LAK run on BC8 Ge, arsenic substitutional, site fraction 1/32 finished: DOS within ~0.4 eV of E_F = 0.205 states/eV per atom
GGA-PBEsol run on Be12Ti [C2/m, No. 12] finished: DOS within ~0.4 eV of E_F = 0.212 states/eV per atom
r²SCAN run on Ti6GaAl5 [C2/m, No. 12], neutral aluminum-on-titanium antisite (next to 6 Al, 2 Ga and 4 Ti), 36-site supercell finished: DOS within ~0.4 eV of E_F = 0.712 states/eV per atom
GGA-PBE run on Co4PdPtNi8 [P2/m, No. 10] finished: DOS within ~0.4 eV of E_F = 1.351 states/eV per atom, spin polarization P close to the Fermi level = -69.42 %, highest spin magnetic moment among all atomic sites = 1.808 Bohr magnetons, alloy formation enthalpy from the R-3m parent compounds Co2PdNi4 and Co2PtNi4 = -1.487 meV atom⁻¹
r²SCAN+rVV10 run on Fe2Co3Ni3 [Pmmm], Mn substituting for Ni (site 3 of 3), 16.7% Mn finished: DOS within ~0.4 eV of E_F = 0.682 states/eV per atom, spin polarization P close to the Fermi level = -61.26 %, net spin magnetic moment per cell = 29.17 Bohr magnetons, highest spin magnetic moment among all atomic sites = 3.434 Bohr magnetons
rSCAN run on Zr3TiC4 [Pm-3m], neutral Ti vacancy, 32-atom cell finished: DOS within ~0.4 eV of E_F = 0.283 states/eV per atom
GGA-PBEsol run on Mo3CrN4 [P-6m2], Mn substituting for Cr, 1 in 4 finished: DOS within ~0.4 eV of E_F = 0.530 states/eV per atom, spin polarization P close to the Fermi level = 13.92 %, highest spin magnetic moment among all atomic sites = 2.154 Bohr magnetons
WC run on AgCuAl3 [P3m1], In substituting for Ag, 1 in 6 finished: DOS within ~0.4 eV of E_F = 0.317 states/eV per atom
GGA-PBEsol run on NbSSe, P substituting for Se in a sheet, 25% P finished: DOS within ~0.4 eV of E_F = 0.751 states/eV per atom
GGA-PBE run on NaLiHg [P-6m2], neutral Hg vacancy, 36-atom cell finished: DOS within ~0.4 eV of E_F = 0.464 states/eV per atom
LDA run on TaMoSSe3 [P3m1, No. 156], substitutional arsenic impurity at the sulfur site, site fraction 1/4 finished: DOS within ~0.4 eV of E_F = 0.377 states/eV per atom
r²SCAN run on Bi2Se [P-3m1] finished: DOS within ~0.4 eV of E_F = 0.561 states/eV per atom